When CaSc4P4 (I4/mmm, tetragonal) is calculated with r2SCAN meta-GGA, the atomic volume is 21.4 Å³ per atom.
We ran r2SCAN meta-GGA on Lu2CoGa8 (P4/mmm) and found that its atomic volume is 16.9 Å³ per atom.
We ran r²SCAN+rVV10 on Sn2OClF (Cmme, orthorhombic) and found that its atomic volume is 19.0 Å³ per atom.
When K2Ba2TeS4 (C2/m) is calculated with r2SCAN meta-GGA, the atomic volume is 31.8 Å³ per atom.
When NbBr2F2 (Immm, orthorhombic) is calculated with r²SCAN+D4, the atomic volume is 22.0 Å³ per atom.
When ordered ZrNI0.5Cl0.5 (Pmm2, orthorhombic) is calculated with r²SCAN+rVV10, the atomic volume is 22.0 Å³ per atom.
We ran r²SCAN+rVV10 on CaInN (P6_3mc, hexagonal) and found that its atomic volume is 18.4 Å³ per atom.
When BiSnTe (P-3m1, trigonal) is calculated with r²SCAN+rVV10, the atomic volume is 33.8 Å³ per atom.